Calculated properties

Task: estimate the HSE06 ΔSCF on r²SCAN+rVV10 geometries result for a surface In atom (bonded to 5 O, and to F of the adsorbate; 1.4 Å below the adsorbate-free surface's top heavy atom; one of 2 alike) beside the adsorbed product of the step O-H* + WF6 → O-WF5* + HF on hydroxylated bixbyite In₂O₃(111) surface with 3.4 bridging OH groups per nm² (surface coverage 0.56 nm⁻²) (remark: its lab check passed, but had no case like this; the product may have lower forms).
Answer: In 3d5/2 relative binding energy (substrate line set to zero) 0.36 eV